Calculated properties

| Formula | Symmetry | Theory | Remark | Volume [Å³ per atom] |
|---|---|---|---|---|
| triclinic Re2SeTe3 | P-1, No. 2 | HSE06+D3 | - | 24.2 |
| tetragonal RhCo8 | I4/mmm, No. 139 | DFT (PBEsol) | - | 10.8 |
| tetragonal Y4BiP3S4 | I-42m, No. 121 | HSE06 hybrid DFT | - | 20.6 |
| cubic BaCd | Pm-3m, No. 221 | r2SCAN meta-GGA | - | 37.9 |
| trigonal ZrPd2O6 | P-31m, No. 162 | r2SCAN meta-GGA | - | 11.3 |
| monoclinic Y4GaAu3 | Cm, No. 8 | PET-OMAD-S (machine-learned potential) | - | 23.0 |
| MgPb2HgSe4 | I-42m | DFT (PBEsol) | - | 32.8 |
| monoclinic Ga2Al3PSb3As | C2, No. 5 | MACE-MPA-0 (machine-learned potential) | - | 26.4 |
| orthorhombic Ag2GeSeTe2 | Cmc21, No. 36 | DFT (PBEsol) | - | 28.3 |
| orthorhombic CaZn2O3 | Immm, No. 71 | rigid-ion Morse (force field) | - | 11.1 |
| cubic Ti6PdSb | Pm-3, No. 200 | PET-OMat-S (machine-learned potential) | - | 16.9 |
| Mo5Ag | C2/m | EAM (force field) | - | 16.1 |
| monoclinic ZrNb2V3Ir2 | C2, No. 5 | PET-MAD-S 1.6 (machine-learned potential) | - | 15.8 |
| cubic MoCo2Al | Fm-3m, No. 225 | DFT (PBEsol) | - | 12.3 |
| orthorhombic Pt2Cu | Pnma, No. 62 | PET-OMAD-S (machine-learned potential) | - | 14.0 |
| Ir2Sn3 | C2/c | r2SCAN meta-GGA | - | 21.8 |
| tetragonal Ba2SrSnO | P4/mmm, No. 123 | AM05 | - | 30.3 |
| tetragonal CaPb3Cu4As4F4 | I4mm, No. 107 | PET-MAD-S 1.6 (machine-learned potential) | - | 17.8 |
| monoclinic InAl5Sb2As4 | Pm, No. 6 | DFT (PBEsol) | - | 25.8 |
| monoclinic AlBiO3 | C2/m, No. 12 | DFT (PBEsol) | - | 12.1 |
| In3GaTe2Se2 | Pm | HSE06+D3 | doubtful: the cell may not be fully relaxed | 32.6 |
| tetragonal CaY2O2 | I4/mmm, No. 139 | r2SCAN meta-GGA | - | 26.3 |
| hexagonal Zr6RuTe2 | P-62m, No. 189 | DFT (PBEsol) | - | 21.0 |
| stannite-type silver zinc tin sulfide | - | DFT-LDA | - | 21.5 |
| BiSbGe2O7 | C2 | DFT (PBEsol) | - | 14.2 |
| tetragonal IrPt | P4/nmm, No. 129 | r2SCAN meta-GGA | - | 14.8 |
| Cu3SbTe4 | Fmm2 | r2SCAN meta-GGA | - | 27.8 |
| orthorhombic PdNi2B | Cmcm, No. 63 | r2SCAN meta-GGA | - | 10.3 |
| tetragonal YPdBi2 | P4/nmm, No. 129 | r2SCAN meta-GGA | - | 25.4 |
| CuAl2-type CuIn2 | - | GAM | - | 20.8 |
| PtAuAg2 | R-3m | DFT (PBEsol) | - | 16.1 |
| monoclinic AgCuAl | P21/m, No. 11 | MACE-MPA-0 (machine-learned potential) | - | 14.8 |